Compound, Space group, Case, Functional, Remark, Defect formation enthalpy ΔH_f [eV]
HfZr2Pd, P4/mmm, "neutral hafnium interstitial (Hf_i), pure-element reservoirs, 32-atom supercell", DFT-PBEsol, -, 4.05
ScNbGe, I4/mmm, "neutral antisite germanium on the scandium sublattice (GeSc), pure-element reservoirs, 30-atom supercell", DFT-HSE06, doubtful: it includes the strain energy of another functional's geometry, 2.51
Ti2RhPtCu2Al2, P-4m2, "neutral vacancy on the platinum sublattice (VPt), pure-element reservoirs, 32-atom supercell", PET-OMat-S (machine-learned potential), -, 3.04
Zr2TiSiO8, Cmm2, "neutral vacancy on the zirconium sublattice (VZr) (site 2 of 2), pure-element reservoirs, 48-atom supercell", r2SCAN+D3(BJ), doubtful, 15.72